Calculated properties

MgO, defect pair of boron at the magnesium position and titanium at the magnesium position (B(Mg)–Ti(Mg)), charge +1, spin 1, about C1 symmetry, nucleus: Mg with 5 O at 2.01 to 2.10 Å, 3.05 Å from the atom with the most spin
functional: r²SCAN on HSE06 geometries
CQ(²⁵Mg): 7.61 MHz
net unpaired spin inside the atomic Voronoi polyhedron: 0.028 electrons

aqueous conversion of [Si(C9H6NO)(OH)4]⁻ (trigonal bipyramidal, singlet, ligand bound by 1 phenolic O) to [Si(C9H6NO)(OH)4]⁻ (octahedral, singlet, ligand bound by 1 phenolic O and 1 ring N), ligand, in any protonation state: 8-hydroxyquinolinate
functional: r²SCAN-D4/SMD//B3LYP-D4 with no outer waters
remark: not checked against measurements
standard Gibbs free energy change at 25 °C: 3.6 kJ mol⁻¹

the gas-phase ligand exchange GeH4 + Al(CH3)2Cl → GeH3Cl + AlH(CH3)2
functional: CCSD(T)//ωB97X-D3(BJ)
remark: not checked against measurements
enthalpy change of the reaction at 298 K: 109.8 kJ mol⁻¹

surface reaction Mo(NH2)(PF3)2(ads) → Mo(NH2)(PF3)(ads) + PF3(ads) on Mo/N-terminated β-Mo2N(001)
functional: rev-vdW-DF2
remark: this method missed its lab check; an earlier saddle may be higher; only an estimate, as no saddle converged
intrinsic activation energy of the surface step, from the adsorbed reactant: 0.23 eV

rs-AlN with 8.33 cation% Li and 8.33 cation% V, zero external stress, random alloy modelled by one Al40Li4V4N48 SQS
functional: DFT (r2SCAN)
remark: the same calculation in r2SCAN+rVV10 missed its lab check; a structure has almost no gap, so the k-mesh may be too coarse
ΔE relative to wurtzite: 145.7 meV per formula unit

Co(PF3)3 on Co(0001)
functional: RPBE//rev-vdW-DF2
remark: the same calculation in rev-vdW-DF2 missed its lab check; a bond is so stretched that an adsorbate may be little more than its pieces; a ligand is bound by another atom than usual; some starts fell apart, so it may be short-lived
formation energy relative to Co(s), HF(g), PH3(g) and H2(g): -3.87 eV

ordered In0.25Al0.75P [P-43m], chromium at the indium position (Cr(In)), alloy with ordered site occupancies
functional: hybrid DFT (HSE06)
remark: less sure for a partly filled d or f shell; a charge may not be stable; the host's gap may be too narrow; this method missed its lab check
trap level Et − Ev (-/2-): 2.29 eV
trap depth Ec − Et (-/2-): 0.11 eV

single H₂O (molecular or dissociated into 2 OH) in a-InZnO (In:Zn = 2:1), at a site beside a void where it rests at charge 0 as two hydroxyls, with O bonded to In at 2.26 Å, In at 2.27 Å, In at 2.31 Å, and O bonded to Zn at 1.99 Å, In at 2.18 Å, Zn at 2.25 Å
functional: DD-PBE0
remark: a learned potential made the glass; not checked against measurements, and a related check on crystals missed; one site in one model
E(2 OH) − E(intact molecule): -0.92 eV

defect-free single crystal of body-centered cubic Mo, smallest cell, too small to slip, elongated along the normal to (110) at 0 K without lateral cell relaxation or shear, tensile stress counted positive
functional: RPBE
axial stress at an applied strain of 30%: 40.8 GPa
axial stress at an applied strain of 33%: 40.2 GPa
axial stress at an applied strain of 36%: 39.3 GPa

H-free amorphous silicon oxycarbide with 9 at.% C (Si42C10O64 model), reaction Si-C + H2S → Si-SH + H-C of one molecule with one Si-C bond, attack at Si with 2 O and 2 C nearest neighbors, breaking a typical 1.93 Å bond to C, which has 4 Si neighbors and bond angles of 108°, 111° and 127° with that bond
functional: transition-state theory on r²SCAN+rVV10
remark: not checked against measurements; the glass is a bond-switching model; rough, as the saddle's unstable mode wasn't resolved; no tunnelling or back reaction
base-10 logarithm of the ZPE-inclusive rate prefactor in s⁻¹ at 900 °C: 9.6

Co/Si-terminated CoSi2(110) with adsorbed cyclo-C(CH2CH3)(SiI3)CHCHCHCH
functional: detailed balance with unit sticking on r²SCAN+rVV10//rev-vdW-DF2
remark: the same calculation in rev-vdW-DF2 missed its lab check on binding energies
base-10 logarithm of the desorption rate constant in s⁻¹ at 200 °C: 5.3
base-10 logarithm of the desorption rate constant in s⁻¹ at 300 °C: 7.5
base-10 logarithm of the desorption rate constant in s⁻¹ at 400 °C: 9.1

beta-Ga2O3 [C2/m], defect pair of beryllium at the gallium position and silicon at the gallium position (Be(Ga)–Si(Ga)), charge +1, spin 1/2, on the Ga site with 4 O at a mean 1.84 Å and the Ga site with 4 O at a mean 1.84 Å, about Cs symmetry, nucleus: O with 1 Be at 1.60 Å and 2 Ga at 1.83 to 1.93 Å, 2.7 Å from the atom with the most spin, mean of 2 alike
functional: hybrid DFT (HSE06)
oxygen-17 hyperfine interaction tensor eigenvalue closest to zero: 0.79 MHz
¹⁷O A-tensor eigenvalue of intermediate magnitude: 0.92 MHz
largest-magnitude principal value of the ¹⁷O hyperfine tensor: -11.3 MHz
core contribution to the ¹⁷O Fermi contact term: 3.15 MHz

amorphous TiSi2O6, reaction Ti-O + NH3 → Ti-NH2 + H-O of one molecule with one Ti-O bond, at one 1.79 Å bond picked as typical, with the attacked Ti bonded to 4 O, and the leaving O to 1 Si and 1 Ti at an angle of 129° to the bond
functional: PBE0-D3(BJ) on r²SCAN+rVV10 geometries
remark: the same calculation in r2SCAN+rVV10 missed its lab check on reaction energies; a learned potential made the glass; other bonds change too; the search is unsure in glasses with a metal; the attacked bond doesn't fully break
E(product) − E(empty glass) − E(free molecule): 0.32 eV

α-Al2O3 [R-3c], gold at the aluminum position (Au(Al)), charge +1, spin 1/2, about C1 symmetry, nucleus: O with 3 Al at 1.82 to 1.95 Å and 1 Au at 2.10 Å, 2.1 Å from the atom with the most spin
functional: hybrid DFT (HSE06)
oxygen-17 hyperfine interaction tensor eigenvalue closest to zero: -45.0 MHz
¹⁷O A-tensor eigenvalue of intermediate magnitude: -45.2 MHz
largest-magnitude principal value of the ¹⁷O hyperfine tensor: -157 MHz
core contribution to the ¹⁷O Fermi contact term: 30.7 MHz

polar Pca2₁ HfO2 containing Sc on 12.5% of cation sites together with compensating O-site vacancies on 3.12% of O sites, film constrained in plane to the (001) net of the polar phase, biaxially strained by 0%, own lowest-energy orientation, alloy modeled by one Hf28Sc4O62 SQS
functional: DFT-PBEsol
remark: not checked against measurements
calculated electronic band gap (counting any defect levels): 3.84 eV

2H-WSe2 [P63/mmc], vacancy on the tungsten sublattice (V(W)), net magnetization 2 μB (q = 0), 3 μB (q = -1), metastable geometry for q = 0
functional: hybrid DFT (HSE06)
remark: the spin is unsure; the carrier changes its orbital on the way; such barriers missed their lab check, and real ones can be far lower
electron capture barrier from Marcus theory (initial charge state 0): 2.14 eV
Marcus barrier height for hole trapping at the defect with charge -1: 0.25 eV

Si, defect pair of substitutional gallium and a chromium interstitial defect (Ga(Si)–Cr(i)), charge +1, spin 2, about Cs symmetry, nucleus: Cr with 1 Ga at 2.46 Å and 9 Si at 2.52 to 2.82 Å, part of the defect and with the most spin
functional: DD-PBE0 on HSE06 geometries
remark: not checked against measurements
nuclear quadrupole coupling e²qQ/h of ⁵³Cr: 13.5 MHz

monoclinic ZrO2, defect pair of aluminum at the zirconium position and aluminum at the zirconium position (Al(Zr)–Al(Zr)), charge 0, atom: O with 1 O at 1.48 Å, 1 Al at 1.87 Å and 1 Zr at 2.38 Å, 1.9 Å from the defect
functional: DFT (r2SCAN)
net Bader charge on O in the ground state: -0.81 e
Δq_Bader(O) relative to the pristine bulk: 0.55 e

interstitial H in amorphous In-Ge oxide (In:Ge = 5:1), 155-atom sample no. 2, Fermi level at the conduction band minimum, against ½H2
functional: HISS
remark: a learned potential made the glass; not checked against measurements; corrected for the glass's own relaxation
formation energy of the most favorable site in the +1 charge state: -1.59 eV

hexagonal La2O3 [P-3m1], Fe on La's site, net spin 7 μB at charge +2 and 6 μB at charge +1
functional: DFT (r2SCAN)
remark: the spin is unsure; such energies were too low in their lab check
vertical photoluminescence energy for electron capture at charge +2: 3.32 eV

zircon (ZrSiO4), interstitial bromine (Br(i)) diffusion, path: the lowest for long-range travel along one line, charge +1
functional: DFT (r2SCAN)
remark: a rival form or path lies close; not checked against measurements
Em(ΔV/V0 = -1.5%, hydrostatic strain): 0.387 eV
Em(ΔV/V0 = +1.5%, hydrostatic strain): 0.232 eV
migration energy at -2% biaxial strain in the (001) plane: 0.596 eV
migration energy at +2% biaxial strain in the (001) plane: 0.090 eV
activation energy for migration in the most favorable orientation, uniaxially stressed along [100] to -1% strain: 0.290 eV
activation energy for migration in the most favorable orientation, uniaxially stressed along [100] to +1% strain: 0.169 eV

HfSiO4 [I41/amd], titanium at the hafnium position (Ti(Hf)), charge -1, spin 1/2, about D2d symmetry, nucleus: O with 1 Si at 1.62 Å and 2 Hf at 2.12 to 2.25 Å, 4.05 Å from the atom with the most spin, mean of 8 alike
functional: DD-PBE0 on HSE06 geometries
remark: the sign means little, as η is near 1
CQ(¹⁷O): -2.85 MHz

bare monoclinic ZrO2(-111), top Zr atom (originally bonded to 6 O) carrying 3 CF3COO (the surface has 3 H on its O atoms), 1.33 nm² cell
functional: r²SCAN+rVV10
remark: a state may be metastable
displacement of the Zr atom away from the surface: 0.03 Å

Si0.5Ge0.5(100)(2×1) with two Cl per dimer (one on each atom), etch step (*Ge)(*Si)SiCl2 + HCl(g) → (*Ge)SiCl3 + *SiH (HCl breaking the Si-Si back bond; once the site has reacted with 1 HCl), supercell cross-section 1.22 nm²
functional: r²SCAN+rVV10
remark: includes the strain of a crowded layer; one random arrangement of the alloy
vibrational zero-point correction to ΔE_ads of the unreacted molecule: 0.02 eV